{"compound": "Ru substituting for Al at the coincidence interface of RuAl(110) with O-terminated α-quartz SiO2(0001)", "system": "substituting for Al 0.6 Å from the interface plane, one antisite atom per 1.26 nm², matched at 10:6 surface cells, rotated by 0°, SiO2 strained by 1.1% and -1%", "method": "DFT-r2SCAN", "remark": "not checked against measurements; an idealized interface, with no sites tried inside the SiO2; the partner has distorted; the host has moments that may be an artifact; the interface was relaxed in a higher electronic state", "energy change on moving the solute from a substitutional site in bulk RuAl to the segregation site [eV]": 0.17}
{"compound": "magnesium on Ru sites in the RuAl(110) / Ti-terminated TiN(111) coincidence interface", "system": "solute on the most open Ru site, one per 1.64 nm², 13:21 cell match, 11.3° rotation, TiN strain 1.7% and -1.2%", "method": "DFT-r2SCAN", "remark": "not checked against measurements; an idealized interface, with no sites tried inside the TiN", "energy change on moving the solute from a substitutional site in bulk RuAl to the segregation site [eV]": 0.51}
{"compound": "substitutional W at the Ru site of the Σ5 (210)[001] symmetric tilt grain boundary in CsCl-type RuAl", "system": "A = 1.19 nm² per solute", "method": "DFT-PBEsol", "remark": "not checked against measurements", "lowest segregation energy, referenced to a substitutional site in bulk RuAl (negative values favour segregation) [eV]": -1.87}